DFT results

[r2SCAN+D3(BJ)] Ga₄P₂AsSb (P222₁), point defect Sn_As, 1 in every 4 substituted (remark: doubtful): total spin magnetic moment of the cell = 0.224 Bohr magnetons, largest local spin magnetic moment μ_spin = 0.037 Bohr magnetons
[DFT-PBEsol] L1₁-ordered PtCu, point defect Cr_Cu, 1 in every 16 substituted (remark: doubtful): total spin magnetic moment of the cell = 3.339 Bohr magnetons
[DFT (LDA)] Bi₂O₂BrI, neutral point defect Bi_I in a sheet, 24 atoms/cell (remark: doubtful: the moment doesn't fit the electron count, so bands are partly filled on this k-mesh): total spin magnetic moment of the cell = 0.667 Bohr magnetons, largest local spin magnetic moment μ_spin = 0.302 Bohr magnetons
[rVV10] SnI₂ (tin(II) iodide) (C2/m), point defect S_I (site 2 of 3), 1 in every 18 substituted (remark: doubtful): total spin magnetic moment of the cell = 0.108 Bohr magnetons, largest local spin magnetic moment μ_spin = 0.014 Bohr magnetons
[DFT-HSE06] RbMnSe2 (I-4m2), neutral Mn vacancy, 36-atom cell: total spin magnetic moment of the cell = 29 Bohr magnetons, largest local spin magnetic moment μ_spin = 4.297 Bohr magnetons
[BEEF-vdW] ThTa₂O₇ (P1̄), neutral point defect Vac_Th, 40 atoms/cell: total spin magnetic moment of the cell = 2 Bohr magnetons, largest local spin magnetic moment μ_spin = 0.498 Bohr magnetons
[r2SCAN+D3(BJ)-ATM] K₂TaNbO₆ (Cm), point defect Mo_Ta, 1 in every 4 substituted (remark: doubtful: the moment doesn't fit the electron count, so bands are partly filled on this k-mesh): total spin magnetic moment of the cell = 0.556 Bohr magnetons, largest local spin magnetic moment μ_spin = 0.219 Bohr magnetons
[DFT-r2SCAN] Li₂MnF₅ (P1̄), point defect O_F (next to 2 Li and 2 Mn), 1 in every 20 substituted: total spin magnetic moment of the cell = 1 Bohr magnetons, largest local spin magnetic moment μ_spin = 3.425 Bohr magnetons
[DFT-r2SCAN] wurtzite-stannite copper zinc germanium sulfide, point defect Ti_Cu, 1 in every 8 substituted (remark: doubtful: the cells may differ in a second way, such as a distortion that only some of them made, so their differences needn't come from the stated change): total spin magnetic moment of the cell = 1 Bohr magnetons, largest local spin magnetic moment μ_spin = 0.704 Bohr magnetons
[DFT-r2SCAN] Na₃GaI₄ (I4/mmm), neutral point defect Vac_Na (site 1 of 2), 32 atoms/cell (remark: doubtful: the moment doesn't fit the electron count, so bands are partly filled on this k-mesh): total spin magnetic moment of the cell = 0.555 Bohr magnetons, largest local spin magnetic moment μ_spin = 0.054 Bohr magnetons
[rev-vdW-DF2] cubic hafnium pyrovanadate (Pa3̄), point defect Sb_Hf, 1 in every 4 substituted (remark: doubtful): total spin magnetic moment of the cell = 0.006 Bohr magnetons, largest local spin magnetic moment μ_spin = 0.001 Bohr magnetons
[DFT (LDA)] ilmenite-type calcium stannate, point defect Mo_Ca, 1 in every 8 substituted (remark: doubtful: the run may have ended in a false, metastable or unconverged electronic or spin state): total spin magnetic moment of the cell = 0.000 Bohr magnetons, largest local spin magnetic moment μ_spin = 0.000 Bohr magnetons
[DFT-PBEsol] hcp nickel, point defect Re_Ni, 1 in every 36 substituted (remark: doubtful): total spin magnetic moment of the cell = 17.91 Bohr magnetons
[r2SCAN+D3(BJ)] InGaAl₂N₄ (P3m1), point defect C_N (site 7 of 8), 1 in every 24 substituted (remark: doubtful: the moment doesn't fit the electron count, so bands are partly filled on this k-mesh): total spin magnetic moment of the cell = 0.750 Bohr magnetons, largest local spin magnetic moment μ_spin = 0.290 Bohr magnetons
[N12] AlN (F-43m), Cr substituting for Al, 1 in 27: total spin magnetic moment of the cell = 3.001 Bohr magnetons, largest local spin magnetic moment μ_spin = 2.398 Bohr magnetons
[DFT-HSE06] cubic calcium metasilicate perovskite, point defect Co_Ca, doped with 25% cobalt: total spin magnetic moment of the cell = 3 Bohr magnetons
[DFT-r2SCAN] Sr₂MnTe₂F₂ (P4̄m2), point defect Bi_Mn, 1 in every 4 substituted: total spin magnetic moment of the cell = 4 Bohr magnetons, largest local spin magnetic moment μ_spin = 4.460 Bohr magnetons
[DFT-HSE06] Cd₂ZnSeTe₂ (P3m1), point defect Br_Se (next to 3 Cd and 1 Zn), 1 in every 6 substituted (remark: doubtful: a missing or small moment may come from starting with too little spin, or none): total spin magnetic moment of the cell = 0.000 Bohr magnetons, largest local spin magnetic moment μ_spin = 0.000 Bohr magnetons
[r2SCAN+D3(BJ)] Ga4AlAs5 (I-4m2), neutral As vacancy (site 1 of 3), 50-atom cell: total spin magnetic moment of the cell = 1 Bohr magnetons, largest local spin magnetic moment μ_spin = 0.132 Bohr magnetons
[DFT-r2SCAN] Sr₂CoTaO₆ (Fm3̄m), point defect K_Sr, 1 in every 8 substituted (remark: doubtful: the cells may be in different spin or electronic states, so their differences needn't come from the stated change): total spin magnetic moment of the cell = 17 Bohr magnetons, largest local spin magnetic moment μ_spin = 3.140 Bohr magnetons
[DFT-r2SCAN] KSO₄ (P1̄), point defect F_O (site 4 of 4), 1 in every 16 substituted: total spin magnetic moment of the cell = 1 Bohr magnetons, largest local spin magnetic moment μ_spin = 0.424 Bohr magnetons
[PBEsol+U] BaZnCr₂O₈ (R3̄), neutral point defect Vac_Ba, 48 atoms/cell: total spin magnetic moment of the cell = 1.999 Bohr magnetons, largest local spin magnetic moment μ_spin = 0.110 Bohr magnetons
[DFT-r2SCAN] 413 MAX phase Ti₄AlN₃, point defect Au_Al, doped with 25% gold (remark: doubtful: the moment doesn't fit the electron count, so bands are partly filled on this k-mesh): total spin magnetic moment of the cell = 0.775 Bohr magnetons, largest local spin magnetic moment μ_spin = 0.095 Bohr magnetons
[DFT-PBEsol] YAlO3 (Pnma), Ca substituting for Y, 1 in 8 (remark: doubtful: the moment doesn't fit the electron count, so bands are partly filled on this k-mesh): total spin magnetic moment of the cell = 0.522 Bohr magnetons, largest local spin magnetic moment μ_spin = 0.041 Bohr magnetons
[r2SCAN+rVV10] stannite-type Cu₂CdSnTe₄, point defect Ti_Cd, 1 in every 4 substituted (remark: doubtful: the moment doesn't fit the electron count, so bands are partly filled on this k-mesh): total spin magnetic moment of the cell = 0.518 Bohr magnetons, largest local spin magnetic moment μ_spin = 0.675 Bohr magnetons
[DFT-PBEsol] CsSnGaF₆ (P1), neutral point defect Vac_F (site 4 of 6), 27 atoms/cell: total spin magnetic moment of the cell = 1 Bohr magnetons, largest local spin magnetic moment μ_spin = 0.103 Bohr magnetons
[r2SCAN-L] VMo₂CrO₆ (R3), neutral point defect Va_V, 40 atoms/cell (remark: doubtful): total spin magnetic moment of the cell = 3 Bohr magnetons, largest local spin magnetic moment μ_spin = 2.479 Bohr magnetons
[r2SCANh] Pb₅Sn₂Se₇ (Immm), neutral point defect Sn_Se (site 4 of 4), 28 atoms/cell (remark: doubtful): total spin magnetic moment of the cell = 0.500 Bohr magnetons, largest local spin magnetic moment μ_spin = 0.120 Bohr magnetons
[DFT (LDA)] Rb₂NiS₂ (Immm), point defect As_S, doped with 6.25% arsenic: total spin magnetic moment of the cell = 1 Bohr magnetons, largest local spin magnetic moment μ_spin = 0.321 Bohr magnetons
[DFT-r2SCAN] Cs₂MnCl₄ (cesium tetrachloromanganate(II)) (C2/m), neutral point defect Mnᵢ, 28 atoms/cell: total spin magnetic moment of the cell = 3.002 Bohr magnetons, largest local spin magnetic moment μ_spin = 4.458 Bohr magnetons
[DFT-r2SCAN] ScBr2I (C2/m), Zr substituting for Sc, 1 in 8: total spin magnetic moment of the cell = 1 Bohr magnetons, largest local spin magnetic moment μ_spin = 0.547 Bohr magnetons
[rVV10] Mn₂GeI₆ (P3̄1m), neutral point defect Mn_I, 27 atoms/cell (remark: not the ground state): total spin magnetic moment of the cell = 32 Bohr magnetons, largest local spin magnetic moment μ_spin = 4.495 Bohr magnetons